Simulation summary

r2SCAN with a full core hole run on a-InGaZnO4 obtained at a quenching rate of 3 K ps⁻¹, O atom (neighbours Ga at 1.88 Å (which has 4 O), Ga at 2.00 Å (3 O), Zn at 2.08 Å (4 O), Zn at 2.30 Å (4 O); 2.47 Å from the defect) at an O vacancy (charge 0; the missing O was bonded to 2 Ga and 2 Zn; nearest metals Ga at 1.5 Å, Zn at 1.8 Å, Zn at 1.9 Å, Ga at 2.4 Å and Zn at 3.5 Å), broadened by 1 eV, energy scale aligned to the experimental peak of ZnO (remark: not checked against measurements; a learned potential made the glass) finished: peak cross-section of the O K-edge absorption (the only peak) = 1.29 Mb